{"formula": "monoclinic Na₂MgGeO₄", "sg": "Pc", "xc": "r2SCAN", "modulus of rigidity [GPa]": 33, "Young's modulus of elasticity [GPa]": 86}
{"formula": "hexagonal Y₃In", "sg": "P6₃/mmc", "xc": "PBEsol", "modulus of rigidity [GPa]": 29, "Young's modulus of elasticity [GPa]": 73}
{"formula": "orthorhombic PrRhAl", "sg": "Pnma", "xc": "r2SCAN", "modulus of rigidity [GPa]": 26, "Young's modulus of elasticity [GPa]": 70}
{"formula": "Zn7Ni8CoO16", "sg": "R-3m", "xc": "r2SCAN+U", "modulus of rigidity [GPa]": 86, "Young's modulus of elasticity [GPa]": 227}
{"formula": "orthorhombic CeNi₂Ga", "sg": "Pnma", "xc": "r2SCAN+rVV10", "modulus of rigidity [GPa]": 35, "Young's modulus of elasticity [GPa]": 96}
{"formula": "tetragonal TiTa₄Nb₄", "sg": "I4/mmm", "xc": "r2SCAN+rVV10", "modulus of rigidity [GPa]": 46, "Young's modulus of elasticity [GPa]": 126}
{"formula": "orthorhombic Li₃Hg₃Sn", "sg": "Cmmm", "xc": "r2SCAN+rVV10", "modulus of rigidity [GPa]": 11, "Young's modulus of elasticity [GPa]": 30}
{"formula": "trigonal Sc₆Al₂O", "sg": "P-3m1", "xc": "r2SCAN", "modulus of rigidity [GPa]": 59, "Young's modulus of elasticity [GPa]": 142}
{"formula": "orthorhombic Co₄₇Ga₁₆Bi", "sg": "Fmm2", "xc": "r2SCAN", "modulus of rigidity [GPa]": 82, "Young's modulus of elasticity [GPa]": 213}
{"formula": "cubic FeZn₇", "sg": "Fm-3m", "xc": "r2SCAN", "modulus of rigidity [GPa]": 39, "Young's modulus of elasticity [GPa]": 104}
{"formula": "orthorhombic In₂AlN₃", "sg": "Cmc2₁", "xc": "r2SCAN+rVV10", "modulus of rigidity [GPa]": 77, "Young's modulus of elasticity [GPa]": 199}
{"formula": "orthorhombic PtZnGa", "sg": "Pnma", "xc": "r2SCAN", "modulus of rigidity [GPa]": 49, "Young's modulus of elasticity [GPa]": 131}